First-principles data

Compound & Space group & Method & Result \\
\hline
Na$_3$Nd$_3$ZrSe$_8$ (sodium neodymium zirconium selenide) & R$\bar{3}$m, rhombohedral & r2SCAN+rVV10 & mean electron mass 0.63 m_e \\
Sc$_5$Ag intermetallic & P4/mmm, tetragonal & r2SCAN & width of hyperbolic range 0.00 eV; mean interband ε2 from 800 to 2500 nm 27 \\
CuMnO$_3$ (copper manganese oxide) & P$\bar{1}$, triclinic & r2SCAN+U & elastic constant (C44) 56.7 GPa; elastic constant (C55) 82.6 GPa; elastic constant (C66) 98.0 GPa; elastic constant (C14) 8.1 GPa; elastic constant (C15) -8.3 GPa; elastic constant (C16) 26.2 GPa \\
Eu1 Lu2 Po4 & P2/m, monoclinic & r2SCAN+rVV10 & electrons per atom (filled shells, Lu 4f) 14; band centre from the Fermi level (filled shells, Lu 4f) -6.10 eV; electrons per atom (filled shells, Po 6p) 4.5; band centre from the Fermi level (filled shells, Po 6p) -2.86 eV \\
Ti2Nb4In3C3 & C2/c & r2SCAN & plasma frequency 3.14 eV; rms Fermi velocity 4.05 ×10⁵ m/s; resistivity times mean free path 22.4 ×10⁻¹⁶ Ω m²; lowest plasma frequency 2.33 eV; highest plasma frequency 3.48 eV; resistivity times mean free path along best axis 18.8 ×10⁻¹⁶ Ω m² \\
BaPt4Ga6 & P-6m2 & r2SCAN & permittivity at 633 nm (ε1) -11; permittivity at 633 nm (ε2) 16 \\
Tl2TeI2Cl4 & I4/m & r2SCAN+rVV10 & distance to the next valence band 1.06 eV \\
Cu2Au4Zn3 & C2/m & r2SCAN & permittivity at 633 nm (ε1) -15; permittivity at 633 nm (ε2) 6.7 \\